DFT results

## LiP5 [Pna21], Ge substituting for P (site 5 of 5), 1 in 20
GGA-PBE results
ΔE_sub: 1.03 eV

## TaNbGa6 [P4/mmm], Cd substituting for Ga (next to 8 Ga and 4 Ta), 1 in 24
r²SCAN results
ΔE_sub: 1.03 eV

## CuAu-ordered Ga0.5Al0.5As [P-4m2, #115], In replacing Ga, 1 in every 8 substituted
PET-OMat-S (machine-learned potential) results
ΔE_sub: 0.29 eV

## Ag2S [Cmcm], Cl substituting for S, under -2.4% of biaxial strain in the (001) plane, 1 in 8
GGA-PBEsol results
ΔE_sub: 1.08 eV

## Li16Nb2N8O [R-3, #148], Pb replacing Li (next to 5 Li and 4 N), 1 in every 16 substituted
GGA-PBEsol results
remark: doubtful: it includes the strain energy of another functional's geometry
ΔE_sub: 3.90 eV

## Sc4Ir7Si6 [Im-3m, #229], Zr replacing Sc, 1 in every 8 substituted
GGA-PBEsol results
ΔE_sub: 0.00 eV

## ordered Mg2Si0.25Ge0.75 [Pm-3m, #221], In replacing Mg, 1 in every 16 substituted
GGA-PBE results
remark: doubtful
ΔE_sub: 0.82 eV

## AgInS2 [Fdd2], Zn substituting for Ag, under -1% of biaxial strain in the (110) plane, 1 in 8
r²SCAN results
ΔE_sub: -0.14 eV

## B20 RhGe [P213, #198], Sb replacing Ge, 1 in every 16 substituted
r2SCAN+SOC results
remark: doubtful: it includes the strain energy of another functional's geometry
ΔE_sub: 0.69 eV

## YCuAs2 [P4/nmm], Ga substituting for As (4-fold site), 1 in 16
GGA-PBE results
ΔE_sub: 1.27 eV

## ordered Si2.5Ge0.5C2 [Cm, #8], Bi replacing Si (site 2 of 5), 1 in every 15 substituted
SevenNet-0 (machine-learned potential) results
ΔE_sub: 3.73 eV

## HfSnS2Te2 [P3m1], Ga substituting for Sn, under -0.5% of biaxial strain in the (0001) plane, 1 in 4
LDA results
remark: doubtful: it includes the strain energy of another functional's geometry
ΔE_sub: -0.21 eV

## ordered MoS1.5Te0.5 [P3m1, #156], Nb replacing Mo (next to 6 S), 1 in every 8 substituted
MACE-MPA-0+D3(BJ) (machine-learned potential) results
ΔE_sub: -0.46 eV

## ordered W0.5Mo0.5Se2 [P-6m2, #187], Cr replacing W, +2.4% biaxial strain in the (0001) plane, 1/4 doping
rev-vdW-DF2 results
remark: doubtful
ΔE_sub: 0.41 eV

## C [Fmmm], B substituting for C, 1 in 64
rVV10 results
remark: doubtful
ΔE_sub: 0.79 eV

## Zr3PtS4Te4 [Pm, #6], As replacing S (site 1 of 4), 1 in every 8 substituted
r2SCAN+D3(BJ) results
ΔE_sub: 1.85 eV

## CSi7 [P-4m2, #115], N replacing C, 1 in every 4 substituted
MACE-MPA-0 (machine-learned potential) results
ΔE_sub: -0.75 eV

## tetragonal SrHfO3 [I4/mcm, #140], Y replacing Sr, 1 in every 6 substituted
PET-OMat-S (machine-learned potential) results
ΔE_sub: 0.74 eV

## BaHgGeSe4 [Ama2], Si substituting for Ge, 1 in 4
PBE+D3(BJ) results
remark: doubtful: it includes the strain energy of another functional's geometry
ΔE_sub: -0.62 eV

## ordered WS0.5Se1.5 [P3m1, #156], Te replacing Se (site 2 of 3), 1 in every 12 substituted
PET-OMat-S (machine-learned potential) results
remark: doubtful: it includes the strain energy of another functional's geometry
ΔE_sub: 0.82 eV

## V2Si3C5 [P3m1, #156], Sb replacing Si (site 2 of 3), 1 in every 12 substituted
r²SCAN results
remark: doubtful: it includes the strain energy of another functional's geometry
ΔE_sub: 3.26 eV

## In3GaSe3S [P3m1], Pb substituting for In (site 1 of 3), under +3% of biaxial strain in the (0001) plane (on the ordered crystal's own axes), 1 in 12
PBE+D3 results
remark: doubtful: it includes the strain energy of another functional's geometry
ΔE_sub: 1.17 eV

## GaAlNP [P3m1, #156], Pb replacing Ga, 1 in every 9 substituted
PET-OMat-S (machine-learned potential) results
ΔE_sub: 2.99 eV

## ordered W0.75Mo0.25SeTe [Pmm2, #25], As replacing Te (next to 1 Mo and 2 W), 1 in every 8 substituted
LDA results
remark: doubtful: it includes the strain energy of another functional's geometry
ΔE_sub: 0.66 eV